DFT results

We ran r²SCAN on the (31$\bar{3}$) surface plane of zirconium rhodium germanide (Zr$_2$RhGe$_2$) [No. 12] and found that its work function φ is 4.15 eV.